DFT results

(CH₃)₃CNH₂* → CH₃C(CH₂)(CH₃)NH₂* + H* on Mo(110) already carrying 1.8 × 10¹⁴ CH₂CHCHCH₂/cm², slab area 1.12 × 10⁻¹⁴ cm² per cell by RPBE//rev-vdW-DF2 (remark: the layer has a lower arrangement that the search missed; any barrier to entering the layer is left out) => energy of the transition state relative to the gas-phase reactant 0.93 eV